Computed values

compound & space group & method & μ_orb of the most magnetic atom (r2SCAN) [μB] \\
\hline
Tl3FeF6 & Fm-3m & r²SCAN with spin-orbit coupling in second variation & 0.011 \\
FeMoF6 & P4/m & r²SCAN with spin-orbit coupling in second variation & 0.029 \\
Rb2MnCl6 & Fm-3m & r²SCAN with spin-orbit coupling in second variation & 0.000 \\
WFeB & Pnma & r²SCAN with spin-orbit coupling in second variation & 0.112 \\
VTcCl6 & R3 & r²SCAN with spin-orbit coupling in second variation & -0.038 \\
Mn2TeSe & R-3m & r²SCAN with spin-orbit coupling in second variation & 0.014 \\
Rb2LiCrBr6 & P-3m1 & r²SCAN with spin-orbit coupling in second variation & 0.015 \\
Ta2Co5Ir & P4/mmm & r²SCAN with spin-orbit coupling in second variation & 0.060 \\
Pb2Fe2O5 & I4/mmm & r²SCAN with spin-orbit coupling in second variation & 0.013 \\
LiMnTe2 & P-3m1 & r²SCAN with spin-orbit coupling in second variation & 0.047 \\
BiI3-type FeCl3 & - & r²SCAN with spin-orbit coupling in second variation & 0.025 \\
Co2SbTe & P-6m2 & r²SCAN with spin-orbit coupling in second variation & 0.055 \\